Calculated properties

Task: estimate the RPBE//r2SCAN+rVV10 result for the reaction Si2H6(g) → Si2H5* + H* (dissociative adsorption) at the two atoms of one dimer (bare Si and bare Si) on clean Si0.75Ge0.25(001)-2×1, strained to the lattice of Si (−1.0%) (2.36 nm² cell) (remark: r2SCAN+rVV10 missed its lab check on barriers; one random arrangement of the alloy).
Answer: ΔE‡ (from the adsorbed state) 0.15 eV, energy of the transition state above the separated reactants 0.36 eV, activation energy for the back reaction 1.86 eV and overall activation energy, largest rise from any state to a later one 0.36 eV

Task: estimate the rev-vdW-DF2//r2SCAN+rVV10 result for the reaction SiH2Cl2(g) → SiHCl2* + H* (dissociative adsorption) at two bonded surface atoms (bare Ge and bare Ge) on otherwise H-saturated Si(110) (A = 1.25 nm² per surface cell) (remark: r2SCAN+rVV10 missed its lab check on barriers).
Answer: ΔE‡ (from the adsorbed state) 0.76 eV, energy of the transition state above the separated reactants 0.38 eV, activation energy for the back reaction 1.91 eV and overall activation energy, largest rise from any state to a later one 0.76 eV

Q: What does rev-vdW-DF2//r2SCAN+rVV10 give for the reaction SiCl2* → SiCl* + Cl* (decomposition of an adsorbed fragment; the group's Cl moves to a surface Ge atom that is bonded to its site) bridging neighbouring atoms of two dimers in one row (Ge and Ge) on Ge(001) 2×1 surface without co-adsorbates (A = 2.56 nm² per surface cell) (remark: r2SCAN+rVV10 missed its lab check on barriers)?
A: The activation energy Ea is 0.58 eV and the activation energy for the back reaction is 0.54 eV.

Q: What does r2SCAN+rVV10 give for the reaction SiH4(g) → SiH3* + H* (dissociative adsorption) at the two atoms of one dimer (bare Si and bare Si) on clean Si(001)-2×1, with one C atom in the nearest like top site that isn't bonded to the site (2.36 nm² cell) (remark: this method missed its lab check on barriers)?
A: The ΔE‡ (from the adsorbed state) is 0.18 eV, the energy of the transition state above the separated reactants is -0.21 eV and the activation energy for the back reaction is 2.09 eV.